DFT results

clean W(110), Cl atom (bonded to 3 W of the surface; one of 3 alike) of reacted PCl3 (split into P (on W) and 3 × Cl (on W)), θ = 0.88 nm⁻²
functional: r²SCAN+rVV10
remark: other products may be lower
shortest adsorbate–surface Cl–W distance: 2.48 Å
largest Cl(adsorbate)–W(surface) bond distance: 2.60 Å
height z (z = 0 at the top heavy atom of the adsorbate-free surface): 1.9 Å